First-principles data

* Cu1 O2 Sr1 (No. 123), lattice parameters set to CaCuO2 values: OFR2 mean density of states in a window of roughly ±0.2 eV centred on E_F 0.171 states/eV per atom, average electron speed at the Fermi level 6.886 10⁵ m/s, highest spin moment of any atom 0.000 μ_B
* Pd2CuSn2 (P-3m1), on the lattice of Pd2AgSn2: BEEF-vdW (remark: without LO-TO splitting) ω_max(Γ) 166 cm-1